DFT results

According to MS-B86bl, Hf4RuRh (P4/mmm) has a V/N of 18.3 Å³ per atom.
At the DFT-PBEsol level, Cu2In3Pd2Sn (Pmm2, orthorhombic) shows a density of states within about 0.2 eV of the Fermi energy of 0.359 states/eV per atom.
According to DSH, Cl5Hg2K (Immm, orthorhombic) has a calculated bandgap energy of 3.26 eV.
According to DFT-r2SCAN, Al5Cu2Ni2Rh (P4mm, tetragonal) (+0.5% biaxial strain in the (001) plane) (remark: doubtful) has an elastic strain energy of 0.341 meV per atom.
At the DFT-PBEsol level, Al3N6Sc2Y (Cm, monoclinic) shows a V/N of 10.5 Å³ per atom.
At the DFT-PBEsol level, MnCo3Pd2Ni2 (P-4m2) shows a bulk modulus K of 205 GPa.
At the MACE-MPA-0 (machine-learned potential) level, Ca4ZnO5 (I4) shows a G_VRH of 61.62 GPa, a Young's modulus E in the Hill approximation of 153.8 GPa, a C11 of 188.9 GPa, a C12 of 79.31 GPa, a C13 of 57.17 GPa and a C33 of 158.3 GPa.
According to r2SCAN+D3(BJ), HfSe6TaZr (P3m1, trigonal) (+1% biaxial strain in the (0001) plane, other dimensions held) has a mean nearest-neighbour distance of 2.656 Å, a d_min(Zr–first shell) of 2.674 Å and a maximum distance from Zr to its first-shell neighbors of 2.676 Å.